Computed values

monoclinic CaCuGaLaO5 (Cm); r²SCAN; mass density: 5.56 g/cc
KIn(C2O4)2·4H2O (I41/a); r²SCAN+rVV10 (remark: elastically unstable); mass density: 2.51 g/cc
La6IrGe2 (P-62m); r²SCAN; mass density: 7.51 g/cc
monoclinic Au2Mg2Pd (C2/m); r²SCAN (remark: elastically unstable); mass density: 10.9 g/cc
orthorhombic Au4CuSn (Pmmm); r²SCAN (remark: elastically unstable); mass density: 15 g/cc
tetragonal NiRh4Ti5 (P4/mmm); r²SCAN (remark: elastically unstable); mass density: 8.13 g/cc
In2Nb3Se4S2 (P-6m2); r²SCAN+rVV10; mass density: 6.17 g/cc
orthorhombic Hg4SeTe3 (Pmn21); r²SCAN+rVV10; mass density: 7.89 g/cc
monoclinic Ca8Mg2Sr (C2/m); r²SCAN; mass density: 1.67 g/cc
U3Co4Ge7 (I4/mmm); r²SCAN; mass density: 10.3 g/cc
CaAg2SbS4 (I-4m2); r²SCAN; mass density: 5.01 g/cc
triclinic C6H20BGaO (P-1); r²SCAN+rVV10; mass density: 1.29 g/cc